{"formula": "cubic diamond (carbon)", "case": "Y_C, charge +2, spin 3/2, about C3v symmetry, nucleus: C with 4 C at 1.51 to 1.57 Å and 1 Y at 2.39 Å, 1.51 Å from the atom with the most spin, mean of 3 alike", "xc": "DFT-HSE06", "remark": "the ground state is unsure", "principal ¹³C hyperfine value (smallest in size) [MHz]": -2.79, "principal ¹³C hyperfine value (middle in size) [MHz]": -5.32, "principal ¹³C hyperfine value (largest in size) [MHz]": -5.42, "core-polarization part of the isotropic ¹³C hyperfine coupling [MHz]": 0.12}
{"formula": "4H-silicon carbide", "case": "O_C-Mg_Si complex, 4H polytype, charge -1, spin 1/2, on the hexagonal site of C and the quasi-cubic site of Si, about Cs symmetry, nucleus: C with 4 Si at 1.88 to 1.89 Å, 4.45 Å from the atom with the most spin, mean of 2 alike", "xc": "DFT-HSE06", "principal ¹³C hyperfine value (smallest in size) [MHz]": 22.0, "principal ¹³C hyperfine value (middle in size) [MHz]": 22.1, "principal ¹³C hyperfine value (largest in size) [MHz]": 27.1, "core-polarization part of the isotropic ¹³C hyperfine coupling [MHz]": -1.31}